Simulation summary

compound; space group; functional; result
Dy2BiO2; I4/mmm; DFT (r2SCAN); B0 78 GPa
Ca2SrF7; Cm; DFT (r2SCAN); absolute VBM↑–VBM↓ separation 0.02 eV
DyNiSO7H3; Pnma; r2SCAN+U; "shear modulus G 42.4 GPa; modulus of elasticity 109 GPa; transverse contraction ratio 0.28; mass density 4.73 g/cm3; bulk modulus B 82.4 GPa; elastic anisotropy (universal index) 0.12"
PtRb3H5; P4/mbm; DFT (r2SCAN); VB1–VB2 splitting 0.47 eV